[RPBE//rev-vdW-DF2] the reaction CHC* → C2* + H* on Cu(111) (remark: not checked against measurements): reaction energy for separately adsorbed reactants and products = 0.62 eV
[RPBE//rev-vdW-DF2] the reaction Al(acac)I* → AlI* + acac* on Al/Rh-terminated RhAl(110), acac: acetylacetonate (remark: this method puts whole depositions too far uphill; a pose with a barely broken bond is lower): reaction energy for separately adsorbed reactants and products = 1.57 eV
[optB88-vdW//rev-vdW-DF2] H₂_ads → 2 H_ads on Mo(110) (C₆H₆ precoverage = 1.1 nm⁻²), 1.75 nm² surface supercell (remark: not checked against measurements): reaction energy for separately adsorbed reactants and products = -1.04 eV
[rev-vdW-DF2//r2SCAN+rVV10] non-crystalline SiO₂ with 4.1 surface OH groups per square nanometer, reaction O-H* + SiH3(NiPr2) → O-SiH2(NiPr2)* + H2 (SiH3(NiPr2) = (diisopropylamino)silane), 1.45 nm² surface unit cell (remark: not checked against measurements; one patch of a glass that a learned potential made; the gaseous product is hardly bound there; the slab has a lower form): reaction energy before product desorption, relative to the separated reactants = -1.30 eV
[ωB97M-V//r2SCAN+rVV10] non-crystalline HfO₂ with 6.7 surface OH groups per square nanometer, reaction O-[C4H12NSi]* + HfI4 → O-HfI3* + [C4H12NSi]I at a full inhibitor layer of bis(dimethylamino)dimethylsilane (bound by SiMe2(NMe2)2 + H* → SiC4H12N* + C2H7N; 1.7 per nm²), 1.19 nm² surface unit cell (remark: not checked against measurements; one patch of a glass that a learned potential made): reaction energy before product desorption, relative to the separated reactants = -0.68 eV, overall reaction energy, separated reactants to separated products = -0.13 eV
[optB88-vdW//rev-vdW-DF2] decomposition of adsorbed MoO₂(NH₃)Br to adsorbed MoO₂Br and NH₃ over the Mo/N-terminated (001) surface of β-Mo₂N (remark: this method puts whole depositions too far uphill; the program warned about an electronic state): reaction energy for separately adsorbed reactants and products = -0.07 eV
[r2SCAN+rVV10//rev-vdW-DF2] *CH₃CH(CH₃)NH₂ → *CH₃CH(CH₃)NH + *H on CoSi₂(111) (Si-terminated) (remark: not checked against measurements): reaction energy for separately adsorbed reactants and products = -0.44 eV
[r2SCAN+rVV10] non-crystalline TiO₂ with 4.1 surface OH groups per square nanometer, reaction O-H* + Hf(NMe2)4 → O-Hf(NMe2)3* + HNMe2 (Hf(NMe2)4 = tetrakis(dimethylamido)hafnium) at a full inhibitor layer of butanethiol (bound by BuSH + OH* → C4H9S* + H2O; 2.7 per nm²), less one molecule per cell,, 1.46 nm² surface unit cell (remark: not checked against measurements; one patch of a glass that a learned potential made): reaction energy before product desorption, relative to the separated reactants = -2.62 eV, overall reaction energy, separated reactants to separated products = -1.82 eV
[ωB97M-V//r2SCAN+rVV10] Si(100)-(2×1) passivated with one Cl per dimer atom (two per dimer), etch step (*Ge)SiCl3 → *GeCl + SiCl2(g) (SiCl2 leaving; once the site has reacted with 2 Cl2; Ge in place of two of the site's Si neighbours), surface unit cell of 1.18 nm² (remark: r2SCAN+rVV10 missed its lab check on desorption; includes the strain of a crowded layer): net reaction energy after product desorption = 1.24 eV, energy change on desorption of the gaseous product = 0.15 eV
[RPBE//rev-vdW-DF2] *TaI₃ → *TaI₂ + *I on Al₃Ta(110) (Al-terminated) (remark: this method puts whole depositions too far uphill): reaction energy for separately adsorbed reactants and products = -0.15 eV
[r2SCAN+rVV10] bare C54-TiSi2(001), reaction Ru(tmm)(CO)3 → Ru(tmm)(CO)2* + CO* (Ru(tmm)(CO)3 = tricarbonyl(trimethylenemethane)ruthenium) at a full inhibitor layer of acetylacetone (enol) (bound by Hacac → C5H7O2* + H*; 2.6 per nm²), 1.57 nm² cell (remark: not checked against measurements; other bonds change too; the inhibitors move aside, over an unknown barrier; the slab has a lower form): reaction energy before product desorption, relative to the separated reactants = 1.27 eV
[r2SCAN+rVV10//rev-vdW-DF2] δ-Ni₂Si(100) (axes b < a < c), Ni-terminated: cyclo[C(CHCH₂)CHCHCHCH]* → cyclo[C(CCH₂)CHCHCHCH]* + H* (remark: not checked against measurements): reaction energy for separately adsorbed reactants and products = 0.88 eV
[optB88-vdW//rev-vdW-DF2] dissociation of adsorbed BO into adsorbed B and O on Si-terminated NiSi₂(111) (remark: not checked against measurements): reaction energy for separately adsorbed reactants and products = 1.69 eV
[RPBE//rev-vdW-DF2] CH₃C(O)CHC(CH₂)O* → CH₃CCHC(CH₂)O* + O* on the Al-terminated θ-CuAl₂(001) surface (remark: not checked against measurements): reaction energy for separately adsorbed reactants and products = -1.14 eV
[rev-vdW-DF2//r2SCAN+rVV10] clean Ru(0001) surface, reaction HfCp(NMe2)3 → Hf(C5H5)(NMe2)2* + NMe2* (HfCp(NMe2)3 = (cyclopentadienyl)tris(dimethylamido)hafnium) at a full inhibitor layer of benzenethiol (bound by PhSH → C6H5* + S* + ½ H2; 1.9 per nm²), 1.57 nm² surface unit cell (remark: not checked against measurements; the inhibitors move aside, over an unknown barrier): reaction energy before product desorption, relative to the separated reactants = 0.18 eV
[rev-vdW-DF2] surface reaction Al(CH₃)₂(ads) + TiCl₄(ads) → Al(CH₃)₂Cl(ads) + TiCl₃(ads) on Al-terminated Al₃Ti(110) (remark: this method puts whole depositions too far uphill; an adsorbate has partly split): reaction energy for separately adsorbed reactants and products = 0.46 eV
[RPBE//rev-vdW-DF2] reaction Co(Cp)* → Co* + (Cp)* on Co/Si-terminated CoSi(100) (remark: this method puts whole depositions too far uphill): reaction energy for separately adsorbed reactants and products = 1.60 eV
[RPBE//rev-vdW-DF2] reaction AlI* → Al* + I* on Al/Ni-terminated NiAl(110) precovered with 3.2 I per nm², 0.94 nm² surface supercell (remark: this method puts whole depositions too far uphill): reaction energy for separately adsorbed reactants and products = 0.96 eV
[r2SCAN+rVV10] clean W(110) surface, reaction MoCl5 → MoCl5* (between the inhibitors) at a full inhibitor layer of ethanol (bound by EtOH → C2H5O* + ½ H2; 6.7 per nm²), 1.48 nm² surface unit cell (remark: not checked against measurements; the inhibitors move aside, over an unknown barrier): reaction energy before product desorption, relative to the separated reactants = -1.90 eV
[HSE06-D3(BJ)//r2SCAN+rVV10] monoclinic ZrO₂(1̄11) with a bridging hydroxyl coverage of 4.5 OH/nm², reaction O-H* + O-Hf(NEtMe)3* → (O)2Hf(NEtMe)2* + HNEtMe (later ligand exchange; following O-H* + Hf(NEtMe)4 → O-Hf(NEtMe)3* + HNEtMe; the grafted Hf is bonded to two O of the surface), surface cell area 1.33 nm² (remark: not checked against measurements; other bonds change too): energy of reaction to the separated products = 1.49 eV, ΔE_des of the gaseous product = 0.55 eV
[rev-vdW-DF2] reaction Ir(Cp)* + H* → Ir* + CpH* on Si-terminated IrSi(011) (axes b < a < c) (remark: this method puts whole depositions too far uphill): reaction energy for separately adsorbed reactants and products = 0.91 eV
[RPBE//r2SCAN+rVV10] TiN(111) covered by a complete O layer continuing the N sublattice, with H on one third of the O atoms, reaction O-H* + HfCpCl3 → O-Hf(C5H5)Cl2* + HCl (HfCpCl3 = trichloro(cyclopentadienyl)hafnium), 0.93 nm² surface unit cell (remark: not checked against measurements; other bonds change too): reaction energy before product desorption, relative to the separated reactants = 0.86 eV, overall reaction energy, separated reactants to separated products = 0.74 eV, gaseous product desorption energy = -0.12 eV
[optB88-vdW//rev-vdW-DF2] Nb(CH₃O)₄* → Nb(CH₃O)₃* + CH₃O* on Si-terminated NbSi₂(101̄2) (remark: this method puts whole depositions too far uphill): reaction energy for separately adsorbed reactants and products = -0.41 eV
[rev-vdW-DF2//r2SCAN+rVV10] non-crystalline Al₂O₃ with 7.2 surface OH groups per square nanometer, reaction CoCp(CO)2 → Co(C5H5)(CO)* + CO (CoCp(CO)2 = dicarbonyl(cyclopentadienyl)cobalt), 1.11 nm² surface unit cell (remark: not checked against measurements; one patch of a glass that a learned potential made; the slab has a lower form): reaction energy before product desorption, relative to the separated reactants = 0.62 eV, overall reaction energy, separated reactants to separated products = 0.86 eV, gaseous product desorption energy = 0.24 eV